We ran PET-MAD-S 1.6 (machine-learned potential) on GeCuPF (P4/mmm) and found that its bulk elastic modulus is 89 GPa.
We ran PET-OMAD-S+D3(BJ) (machine-learned potential) on wurtzite indium monophosphide and found that its bulk elastic modulus is 70 GPa. As measured, InP (F-43m) has a bulk modulus of 72.7 GPa.
When cubic perovskite lead metastannate is calculated with GGA-PBE, the bulk elastic modulus is 133 GPa.
When TiSiC2 (P3m1) is calculated with GGA-PBE, the bulk elastic modulus is 182 GPa.